First-principles data

O-precovered Ru(0001) (0.25 ML, hcp sites, 2×2), Si atom (bonded to 3 C and Cl) of intact adsorbed SiMe3Cl, coverage 0.99 × 10¹⁴ cm⁻² / RPBE ΔSCF on r²SCAN+rVV10 geometries (remark: not checked against measurements; at best metastable, as a reacted form is lower) / Si 2p3/2 core-level shift (CLS) referenced to Si with 3 C and one Cl as neighbors in the free chlorotrimethylsilane molecule, with the adsorbate-free substrate's work function added -0.62 eV
bare W(110) surface, H2 adsorbed on a full inhibitor layer of acetic acid (bound by AcOH → C2H3O2* + ½ H2; 7.4 per nm²), 1.48 nm² supercell / transition-state theory on r²SCAN+rVV10 (remark: this method missed its lab check on layers' densities and losses) / log10 A (s⁻¹), molecular desorption, 250 °C 12.1 / log10(k_des/s⁻¹) for molecular desorption at 150 °C 12.7 / log10(k_des/s⁻¹) for molecular desorption at 250 °C 12.6 / log10(k_des/s⁻¹) for molecular desorption at 350 °C 12.5 / log10(k_des/s⁻¹) for molecular desorption at 450 °C 12.4
dissociative ionization of gas-phase ReOF3 by electron impact to give ReOF2⁺ + F + 2e⁻ / CCSD(T)//ωB97X-D3(BJ) (remark: not checked against measurements; a ground state's spin is unsure) / thermodynamic energy threshold E_thr at 0 K 13.62 eV
beta-silicon nitride, substitutional Al impurity at the Si site, charge 0, spin 1/2, about Cs symmetry, nucleus: Si with 4 N at 1.73 to 1.74 Å, 4.25 Å from the atom with the most spin, mean of 2 alike / r²SCAN on HSE06 geometries / N↑ − N↓ in the atom's Voronoi cell -0.001 electrons
zinc oxide (ZnO) [P63mc, hexagonal], intrinsic I_2 fault on the (0001) plane, normal strain of −3% across the plane (negative = compressive), σ_⊥ held at the resulting value and its work included / r²SCAN / expansion normal to the fault plane 0.035 Å / −eΔφ across the fault, going toward the cation face (φ = electrostatic potential) -0.236 eV
reaction Al(CH3CH(CH2)CH3)* → Al* + CH3CH(CH2)CH3* on Al-terminated γ-TiAl(110) / RPBE//rev-vdW-DF2 / activation energy from the adsorbed reactant 1.33 eV
α-alumina [R-3c, rhombohedral], substitutional Pt impurity at the Al site / DD-RSH-CAM / shortest Pt–O bond length, q = -3 1.94 Å / Pt dopant offset from the lattice site at q = -3 0.97 Å
reaction Si(OCH3)4(g) + SiH4(g) → CH3OSi(OCH3)(SiH3)OCH3(g) + CH3OH(g) / ωB97X-D3(BJ) / Si-Si distance (new bond in the first product) 2.33 Å / Si-Si Mayer bond order (new bond in the first product) 0.94 / Hirshfeld atomic charge of the silicon at the reaction centre in the first product 0.42 e / new H–O bond length in the second product 0.96 Å / Mayer bond order of the new H-O bond in the second product 0.98
one added water molecule (whole or as two hydroxyls) in amorphous In-Ga-Zn oxide (In:Ga:Zn = 2:1:2), mean over sites beside voids, Fermi level at the conduction band minimum, against water vapour / HSE (remark: a learned potential made the glass; not checked against measurements, and a related check on crystals missed; without dispersion) / formation energy (charge 0, as two hydroxyls) -0.68 eV / formation energy (charge 0, as a whole molecule) -0.48 eV
free pair of neutral palladium and thallium atoms, lowest electronic state found, relative to the separated-atom limit / scalar-relativistic ωB97M-V (remark: not checked against measurements) / interaction potential at an internuclear distance of 0.4 Å 8280.9 eV / interaction potential at an internuclear distance of 0.45 Å 5778.4 eV / interaction potential at an internuclear distance of 0.5 Å 4160.2 eV / interaction potential at an internuclear distance of 0.6 Å 2313.9 eV / interaction potential at an internuclear distance of 0.7 Å 1337.1 eV / interaction potential at an internuclear distance of 0.8 Å 790.4 eV
amorphous InGaZnO_x (In/Ga/Zn molar ratio 1/3/6), 21 Ga atoms, pristine structure from quench run 3 / r²SCAN (remark: not checked against measurements; a learned potential made the glass) / standard deviation of the initial-state Ga 1s core-level shift across atoms 0.23 eV / minimum initial-state Ga 1s binding energy shift relative to the mean -0.31 eV / most positive initial-state Ga 1s chemical shift from the average binding energy of these gallium atoms 0.59 eV
CH3CHCHCCH on Al/Ir-terminated IrAl(110) / detailed balance with unit sticking on optB88-vdW//rev-vdW-DF2 (remark: the same calculation in rev-vdW-DF2 missed its lab check on binding energies) / base-10 logarithm of the desorption rate constant in s⁻¹ at 200 °C -7.4 / base-10 logarithm of the desorption rate constant in s⁻¹ at 300 °C -2.7 / base-10 logarithm of the desorption rate constant in s⁻¹ at 400 °C 0.7